With r2SCAN meta-GGA, we obtain for Cl2 Cu3 O4 Ra2 (I4/mmm) a mean atomic volume of 20.8 A^3/atom.